{"formula": "HfNiAuAl", "sg": "P3̄m1, trigonal", "case": "(101̄0)-oriented surface, 7.3 Å film", "xc": "TM", "E_vac − EF [eV]": 4.17}
{"formula": "Sc₃RhGa₂", "sg": "P4/mmm, tetragonal", "case": "(110)-oriented surface, 7.0 Å film", "xc": "DFT-r2SCAN", "E_vac − EF [eV]": 3.92}
{"formula": "TaWGe₂Si₂", "sg": "P4/mmm, tetragonal", "case": "(110)-oriented surface, 11.6 Å film", "xc": "DFT-HSE06", "E_vac − EF [eV]": 4.35}
{"formula": "MnPd8", "sg": "I4/mmm", "case": "(110) surface, 11.6 Å film", "xc": "mBEEF", "remark": "doubtful", "E_vac − EF [eV]": 4.93}
{"formula": "TiNbMo₄Ru₂", "sg": "R3̄m, rhombohedral", "case": "(101̄0)-oriented surface, 5.1 Å film", "xc": "DFT-HSE06", "E_vac − EF [eV]": 3.92}
{"formula": "IrRh₃Cu₃", "sg": "P6₃/m, hexagonal", "case": "(0001)-oriented surface, 8.6 Å film", "xc": "DFT-PBEsol", "E_vac − EF [eV]": 5.22}
{"formula": "RhAuSn₂", "sg": "P3̄m1, trigonal", "case": "(112̄0)-oriented surface, 10.4 Å film", "xc": "vdW-DF3-opt2", "E_vac − EF [eV]": 4.76}
{"formula": "YZrCu₂Ga₂", "sg": "P6̄m2, hexagonal", "case": "(112̄0)-oriented surface, 4.2 Å film", "xc": "DFT-PBEsol", "E_vac − EF [eV]": 4.10}
{"formula": "Ni3AuSn6", "sg": "R-3m", "case": "(11-20) surface, 6.4 Å film", "xc": "DFT-r2SCAN", "E_vac − EF [eV]": 4.50}
{"formula": "Al2Cu", "case": "(010) film, about 8 Å thick ({110} on the underlying cubic axes), with Ru for the outermost Cu", "xc": "DFT (LDA)", "E_vac − EF [eV]": 4.50}
{"formula": "WRhPtNi", "sg": "I4̄m2, tetragonal", "case": "(100)-oriented surface, 7.6 Å film", "xc": "vdW-DF", "E_vac − EF [eV]": 4.80}
{"formula": "RuRh₂Co₂Al₅", "sg": "Cm, monoclinic", "case": "(010)-oriented surface, 8.2 Å film", "xc": "optB86b-vdW", "E_vac − EF [eV]": 4.96}
{"formula": "Pt₆Ni₅Al", "sg": "C2/m, monoclinic", "case": "(100)-oriented surface, 12.9 Å film", "xc": "DFT-r2SCAN", "remark": "doubtful", "E_vac − EF [eV]": 5.02}
{"formula": "ThCd₂", "sg": "P6/mmm, hexagonal", "case": "(101̄1)-oriented surface, 8.0 Å film", "xc": "r2SCAN+SOC", "E_vac − EF [eV]": 3.59}
{"formula": "MoNi₅", "sg": "P6̄2m, hexagonal", "case": "(101̄0)-oriented surface, 3.8 Å film", "xc": "DFT-HSE06", "E_vac − EF [eV]": 4.84}
{"formula": "TiTaMoIr", "case": "(110) thin film, about 9 Å thick", "xc": "DFT-HSE06", "E_vac − EF [eV]": 4.68}